DFT results

With r2SCAN+D3(BJ), we obtain for Sc3SbSe2Te4 (space group Pm) (remark: doubtful) an extinction coefficient k at 589 nm of 1.592. Calculations on NiPtSi2 (space group Pmn21) with DFT (r2SCAN) yield an average volume per atom of 13.6 Å³/atom. With DFT-PBEsol, we obtain for Sn2Zn2SeTe3 (space group Cmmm) a heat of formation of -0.22 eV/atom. With DFT-PBEsol, we obtain for TiW7 (space group P4/mmm) an average volume per atom of 15.6 Å³/atom. Calculations on VPtGa (space group Cmcm) (-3% uniaxial strain along [010]) with HSE12s yield a computed band gap of 0.00 eV. With HISS, we obtain for NbCo4Al3 (space group P4/mmm) an average volume per atom of 11.6 Å³/atom. Calculations on Xe (space group Im-3m) (at 0.5 GPa) with G0W0+BSE yield an extinction coefficient k at 193 nm of 0.000. Calculations on CaBi2S4 (space group R-3m) with r2SCAN+D4 yield a hole effective mass mh* harmonically averaged over directions of 0.852 m0.